DFT results

Task: estimate the PET-OMAD-S (machine-learned potential) result for SnPbSe2 in P4/mmm.
Answer: mixing energy relative to PbSe and SnSe in the Fm-3m structure 4.163 meV atom⁻¹